Calculated properties

Task: estimate the vdW-DF-cx result for In$_{2}$Hf$_{2}$O$_{7}$ [C2/m].
Answer: computed band gap 2.53 eV

Task: estimate the PBEsol result for an ultrathin sheet of HfSnSSe$_{3}$ (biaxial in-plane strain ε = -1.5%).
Answer: mean distance to the nearest neighbour 2.597 Å, height between the outermost atoms 3.223 Å, shortest distance from Sn to its first shell of neighbours 2.664 Å and longest distance from Sn to its first shell of neighbours 2.748 Å

Q: What does PBEsol give for Li$_{4}$NbO$_{4}$ [I4/m] (under 8 GPa)?
A: The volume is 9.7 Å³ per atom.

Task: estimate the MEAM (force field) result for MnCo$_{4}$Ni$_{3}$ [P$\bar{4}$m2] (uniaxial strain ε = +2% along [001]).
Answer: energy relative to the unstrained cell 2.112 meV/atom and uniaxial stress, positive in tension 3.061 GPa

Task: estimate the PBE result for RbO$_{4}$I [F$\bar{4}$3m] (remark: doubtful).
Answer: computed smallest direct gap 2.207 eV

Task: estimate the PBEsol+D3 result for Cd$_{2}$SSe [P4/mmm] (uniaxially strained by +1.6% along [001], zero transverse strain).
Answer: energy relative to the unstrained cell 2.761 meV/atom and uniaxial stress, positive in tension 2.435 GPa

Q: What does GFN1-xTB (tight binding) give for Sn$_{3}$SiGe$_{4}$ [P3m1] (-1.5% biaxial strain in (11$\bar{2}$0), no Poisson relaxation)?
A: The lowest optical phonon at the zone centre (negative if imaginary) is 11.01 cm⁻¹.

Task: estimate the PBEsol result for In$_{5}$AlN$_{6}$ [Cm].
Answer: computed band gap 0.15 eV